DFT results

DD-r2SCANH with spin-orbit coupling gives SrHgO2 (space group R-3m) a calculated band gap of 5.1 eV.
r²SCAN predicts that Ti2Se2S (space group R-3m) has an energy of formation of -1.4 eV per atom.
r2SCAN+rVV10 predicts that Sr3B2Se6 (space group R-3c) has an energy of formation of -1.3 eV per atom.
DD-RSH-CAM gives KBeP (space group P63/mmc) a calculated band gap of 2.3 eV.